DFT results

With r²SCAN, we obtain for Ca2AgAu3Si2S8 (space group P2, monoclinic) (remark: doubtful: the cell and its end members may not have kept one structure) a mixing enthalpy with respect to I222 CaAu2SiS4 and I222 CaAg2SiS4 of 8.214 meV per atom.
With PBEsol, we obtain for Ca2Ag3AuSi2S8 (space group P2, monoclinic) (remark: doubtful: the cell and its end members may not have kept one structure) a mixing enthalpy with respect to I222 CaAu2SiS4 and I222 CaAg2SiS4 of 4.201 meV per atom.